Computed values

MgZn3Se3Te in Pmm2 by LDA → cell volume per atom 23.8 Å³/atom